Simulation summary

crystal	system	theory	remark	result
F on O's site in amorphous InGaZnO4	at an O site originally bonded to Ga at 1.89 Å, Zn at 2.02 Å, In at 2.18 Å	HISS	a learned potential made the glass; not checked against measurements; one site in one model	ΔE<sub>rxn</sub> of O vacancy filling (½F<sub>2</sub> reference, charge 0 → +1, E<sub>F</sub> = E<sub>C</sub>, negative when favored) -5.25 eV; ΔE<sub>rxn</sub> of O vacancy filling (½F<sub>2</sub> reference, charge +2 → +1, E<sub>F</sub> = E<sub>C</sub>, negative when favored) -5.66 eV
α-cristobalite SiO2(101) with 4.9 single silanols per nm²	surface O atom (bonded to Si, and to Sb of the adsorbate; 0.1 Å below the adsorbate-free surface's top heavy atom) beside reacted Sb(NMe2)3 (turned into C6H19N3Sb (with H from the slab, on O)), coverage 0.61 per nm²	PBEsol ΔSCF on r²SCAN+rVV10 geometries	its lab check passed, but had no case like this; other products may be lower; less sure, as electrons probably drifted into a level that the hole pulls down	O 1s BE (vs. E<sub>vac</sub> of the adsorbate-free surface, one-point calibration to experiment) 535.74 eV; E<sub>B</sub>(O 1s) − E<sub>B</sub>(substrate O 1s) -2.20 eV